Computed values

Compound & Space group & System & Functional & Work function [eV] \\
\hline
AgInTi(11$\bar{2}$0) surface & P6$_3$/mmc, No. 194 & 9.3 Å thick & r2SCAN+D3(BJ) & 4.49 \\
Cu$_3$RuY$_4$(110) surface & P4/mmm, No. 123 & 12.0 Å thick & r²SCAN & 3.38 \\
L12 Pt3Ag & Pm-3m & (311) surface, 4.8 Å film & optB88-vdW & 5.42 \\
CHf$_2$N(101) surface & I4$_1$/amd, No. 141 & 8.1 Å thick & rMS-RPBEl & 2.10 \\
SnV(110) surface & I4/mmm, No. 139 & 9.0 Å thick & r²SCAN & 4.49 \\
AlCu$_2$LaMg(100) surface & I$\bar{4}$m2, No. 119 & 4.1 Å thick & r²SCAN & 3.01 \\
Au$_3$CuMg$_4$(11$\bar{2}$0) surface & R$\bar{3}$m, No. 166 & 4.6 Å thick & r²SCAN & 3.75 \\
Bi$_3$Se$_2$TeY$_6$(010) surface & C2/m, No. 12 & 12.8 Å thick & PBEsol & 3.36 \\
NiPt$_2$(001) surface & I4/mmm, No. 139 & 11.0 Å thick & HSEsol & 5.71 \\
AgAuPt$_2$Sc$_4$(11$\bar{2}$0) surface & R$\bar{3}$m, No. 166 & 4.7 Å thick & r2SCAN+SOC & 3.56 \\
BaGaZn(11$\bar{2}$0) surface & P6$_3$/mmc, No. 194 & 10.9 Å thick & PBEsol & 2.94 \\
AgPdSi$_2$Sr(100) surface & I$\bar{4}$m2, No. 119 & 6.5 Å thick & LDA & 4.09 \\
Mn$_2$Zn$_5$ & - & (001) film, ~10 Å slab cut parallel to {11-23} of the hexagonal parent structure, with Fe occupying the outermost Mn sites & LDA & 3.63 \\
ordered Ba$_{0.5}$Sr$_{0.5}$ & - & (001) film, thickness ≈ 10 Å, La substituted for the outermost Ba & HSE06 & 2.68 \\
Co$_5$Mn$_6$Ni(001) surface & Immm, No. 71 & 6.0 Å thick & r²SCAN & 4.39 \\
CuGeP$_2$(110) surface & I$\bar{4}$2d, No. 122 & 3.7 Å thick & PBEsol & 5.33 \\